Compound, Space group, Theory, Remark, ΔE_mix vs. P-3m1 SnSe2 and P-3m1 WSe2 [meV/atom]
trigonal Sn3WSe8, P-3m1, rVV10, doubtful: the cell and its end members may not have kept one structure, 10.08
trigonal SnW3Se8, P-3m1, LDA+SOC, doubtful: it includes the strain energy of another functional's geometry, 134.6